Calculated properties

HfO2(001) (monoclinic, fluorinated, bridging F: 7.6 nm⁻²), intact adsorbed Mo(CO)6, coverage 0.95 per nm² by r2SCAN on r2SCAN+rVV10 geometries (remark: one of several forms of this termination; the surface is metastable, as it has a lower form) → shift of the vacuum level by the adsorbate (relative to the adsorbate-free surface) -0.87 eV
hydroxylated anatase TiO2(001), with 4.7 terminal OH per nm², reacted SiH2I2 (split into H2ISi (on O) and I (on Ti)), coverage 0.78 per nm² by r2SCAN on r2SCAN+rVV10 geometries (remark: the real surface's full reconstruction is left out; other products may be lower) → shift of the vacuum level by the adsorbate (relative to the adsorbate-free surface) 0.01 eV
α-cristobalite SiO2(101) surface with 4.9 single silanol groups per nm², intact adsorbed tetramethylethylenediamine, coverage 0.61 per nm² by r2SCAN on r2SCAN+rVV10 geometries → shift of the vacuum level by the adsorbate (relative to the adsorbate-free surface) -1.11 eV
β-Si3N4 (0001) surface without adsorbates, reacted Pt(MeCp)Me3 (split into C9H15Pt (on N and Si) and H (on N)), coverage 0.67 per nm² by r2SCAN on r2SCAN+rVV10 geometries (remark: the surface is metastable, as it has a lower form; other products may be lower) → shift of the vacuum level by the adsorbate (relative to the adsorbate-free surface) -1.17 eV
hydroxyl-terminated α-Al2O3(0001) at a bridging OH coverage of 15.3 nm⁻², adsorbed product of the step O-AlEt2* + H2O2 → O-AlEt(OEt)* + H2O (earlier: AlEt3 monomer binds at O-H and loses Et as C2H6), coverage 0.73 per nm² by r2SCAN on r2SCAN+rVV10 geometries (remark: the product may have lower forms) → shift of the vacuum level by the adsorbate (relative to the adsorbate-free surface) 0.57 eV